Simulation summary

compound & space group & system & functional & remark & result \\
\hline
NaBaTi$_2$O$_6$ & P4/mmm & - & r2SCAN meta-GGA & - & theoretical density 4.803 g/cm3; avg. NN distance r$_{NN}$ 2.128 angstrom; cell parameter a 5.555 angstrom; c-axis lattice parameter 3.945 angstrom; average distance from the Ti site to its 6 nearest neighbors 1.967 angstrom \\
copper indium ditelluride & Cm & - & HSEsol & - & mean density of states in a window of roughly ±0.4 eV centred on E$_F$ 0.049 states/eV per atom \\
In$_5$P$_4$Sb & Cm & +3% [100] uniaxial strain & r2SCAN meta-GGA & - & cell parameter a 14.56 angstrom; b-axis length 4.254 angstrom; c-axis lattice parameter 10.48 angstrom; theoretical density 4.885 g/cm3; avg. NN distance r$_{NN}$ 2.598 angstrom; shortest P–X distance (X in the first shell) 2.571 angstrom \\
K$_2$Li$_2$SeTe & P4mm & -2.4% [110] uniaxial strain & DFT (PBEsol) & - & calculated smallest valence-to-conduction band gap at the same k-point 2.360 eV \\
Ta$_2$CrFe & Fm$\bar{3}$m & - & HSE06 hybrid DFT & - & mean density of states in a window of roughly ±0.2 eV centred on E$_F$ 0.201 states/eV per atom; ⟨v$_F$⟩ 5.182 10⁵ m/s \\
MgBeZnTe$_3$ & P3m1 & - & DFT (PBEsol) & - & lowest optical-branch frequency at the BZ center (negative for an imaginary mode) 34.37 1/cm; direction-averaged optical dielectric constant 7.319; lattice thermal conductivity (κ$_{xx}$ + κ$_{yy}$ + κ$_{zz}$)/3 at 300 K 9.960 W/m·K; lattice thermal conductivity perpendicular to the c axis at 300 K 11.26 W/m·K; c-axis phonon thermal conductivity κ$_{ph}$ at T = 300 K 7.353 W/m·K; Tr(κ$_L$)/3 at 300 K with zero isotopic mass variance 10.49 W/m·K \\
Ba$_2$AuIn$_3$ & Cm & pressurized to 8 GPa & r2SCAN meta-GGA & - & mean density of states in a window of roughly ±0.2 eV centred on E$_F$ 0.641 states/eV per atom \\
KTl$_2$InBr$_4$ & P2/m & -1.6% isotropic strain within the (100) plane & PET-OMat-S (machine-learned potential) & - & strain energy E$_s$ 1.053 meV atom⁻¹; mean in-plane stress (negative in compression) -0.284 GPa \\
InFeF6 & P-1 & -1% uniaxial strain along [11-20] & HSE06 hybrid DFT & - & highest zone-center phonon frequency of the computed cell 635.9 1/cm; maximum local spin moment 4.289 μB \\
Cs$_3$WO$_3$F$_3$ & R3 & - & HSE06+BSE & - & E$_b$ (lowest direct exciton) 3.040 eV; lowest bright exciton energy 4.521 eV; BSE refractive index at 589 nm 1.741 \\
CdSiN2 & I-42d & at 2 GPa & SCAN+rVV10 & - & cell volume per atom 11.6 Å³/atom \\
HgSnSe & Cmme & - & rVV10 & - & compression modulus 31 GPa \\
Mg$_6$SnS$_8$ & Fm$\bar{3}$m & - & DFT (PBEsol) & - & hole effective mass (harmonic mean over directions) 0.753 m_0; modulus of rigidity (Hill average) 45.44 GPa; VRH Young's modulus 110.7 GPa; elastic constant C$_{11}$ 124.9 GPa; elastic constant C$_{12}$ 35.66 GPa \\
Ta$_3$Mn$_2$Fe & P4/mmm & in the V$_3$Mn$_2$Fe lattice & r2SCAN meta-GGA & - & mean density of states in a window of roughly ±0.2 eV centred on E$_F$ 0.495 states/eV per atom; spin polarisation of the electronic states near the Fermi level 54.74 %; maximum local spin moment 1.238 μB \\
BaCaAuP & F$\bar{4}$3m & - & r2SCAN meta-GGA & - & calculated E$_g$ 0.78 eV \\
Y$_3$Fe$_2$Zn & P4/mmm & - & r2SCAN meta-GGA & - & theoretical density 5.646 g/cm3; avg. NN distance r$_{NN}$ 2.970 angstrom; cell parameter a 3.599 angstrom; c-axis lattice parameter 10.08 angstrom; average distance from the Fe site to its 8 nearest neighbors 2.983 angstrom \\
CaMg$_2$PdPt & Cmcm & - & DFT (PBEsol) & - & lowest optical-branch frequency at the BZ center (negative for an imaginary mode) 50.86 1/cm \\
CsRbTe & P4/nmm & +3% isotropic strain within the (001) plane & PBEsol+D3(BJ)-ATM & without LO-TO splitting & highest Γ-point phonon frequency 87 1/cm \\
Cs$_2$MgCl$_4$ & I4/mmm & in the Cs$_2$CdCl$_4$ lattice & DFT-LDA & - & calculated smallest valence-to-conduction band gap at the same k-point 4.835 eV \\
K2PdS2 & Cmc21 & - & DFT (PBEsol) & - & compression modulus 36 GPa \\
In$_2$Br$_5$Cl & P1 & - & r2SCAN+D3(BJ) & - & ΔE$_f$ -1.26 eV per atom \\
ScZrP$_2$ & C2/m & - & MACE-MPA-0 (machine-learned potential) & - & cell volume per atom 18.3 Å³/atom \\
La3AlO & Pm-3m & +3.38% shear strain between [110] and [001] & PET-MAD-S 1.6 (machine-learned potential) & - & lowest optical-branch frequency at the BZ center (negative for an imaginary mode) 69.68 1/cm \\
TlInPbBr$_2$I$_2$ & Cm & - & DFT (PBEsol) & - & polycrystalline transverse sound velocity 1.030 km/s; elastic Debye temperature θ$_D$ 103.2 K \\